Computed values

ordered Sn0.5Si0.5O2 [C2] (ε_[010] = +0.75%, uniaxial) was studied in vdW-DF-C09, where its theoretical min. direct gap equals 2.975 eV.

Within PBE, ordered GaP0.25As0.75 [I-42m] (-4.5% biaxial strain parallel to (001)) is found to have a m_e* of 0.05 m_0. Experimentally, GaP0.25As0.75 (alloy, F-43m) has an electron mass of 0.15 m_e (5.7e+18 carriers per cm³, 300 K, n-type, reflectivity and Faraday rotation).

ordered Sn0.375Si0.625 [Pm] was studied in LAK, where its m_e* equals 0.23 m_0.

Within RPBE, Cu6GaBi [P-6m2] (+1% biaxial strain in the (0001) plane) is found to have a density of states N(E) averaged over approximately E_F ± 0.2 eV of 0.305 states/eV per atom.

Within PBEsol, ordered Sc0.125Al0.875N [Cm] (sheared by +1.5% between the [100] and [001] axes) is found to have a strain energy of 0.786 meV/atom and a shear stress σ_s of 1.548 GPa.

Within PBEsol, Sr2ZrNbO6 [P4/mmm] is found to have a ΔH_f of -3.15 eV per atom.

Within PBEsol, ordered Ge0.5Si0.5O2 [P2_1/c] is found to have a volume of 8.6 Å^3/atom.

TaMoSe2Te2 [P3m1] was studied in LDA, where its volume equals 22.8 Å^3/atom.